Computed values

r2SCAN predicts that Ba2AgAu4Bi3 (P-4m2) has an electronic density of states near the Fermi level (within about 0.2 eV) of 0.301 states/eV per atom.
WC predicts that ruthenium monosilicide (Pnma, no. 62) (on the lattice of NiSi) has an electronic density of states near the Fermi level (within about 0.2 eV) of 0.653 states/eV per atom.
OFR2 gives Hf3SiC (Pm-3m, no. 221) an electronic density of states near the Fermi level (within about 0.2 eV) of 0.730 states/eV per atom.
v2-sregTM gives TaZr2 (Cmmm, no. 65) (on the lattice of TaNb2) an electronic density of states near the Fermi level (within about 0.2 eV) of 1.503 states/eV per atom.
vdW-DF3-opt2 gives BaMg2Au (Cmcm, no. 63) (remark: doubtful) an electronic density of states near the Fermi level (within about 0.2 eV) of 0.538 states/eV per atom.
r2SCAN gives CrB-type tantalum monoboride (+0.75% uniaxial strain along [001]) an electronic density of states near the Fermi level (within about 0.2 eV) of 0.199 states/eV per atom, a mean Fermi velocity ⟨vF⟩ of 6.753 10⁵ m/s, an energy relative to the unstrained structure of 0.922 meV/atom and a uniaxial normal stress (compression negative) of 3.731 GPa.
rSCAN predicts that SrCuP (P63/mmc, no. 194) (on the lattice of BaCuP) has an electronic density of states near the Fermi level (within about 0.2 eV) of 0.123 states/eV per atom.
SOGGA predicts that RaNiBr6 (R-3m, no. 166) has an electronic density of states near the Fermi level (within about 0.2 eV) of 0.405 states/eV per atom.